Calculated properties

Compound & Space group & Functional & V/N [Å³ per atom] \\
\hline
Mg$_{2}$HgZnO$_{4}$ & No. 31 & DFT-HSE06 & 13.1 \\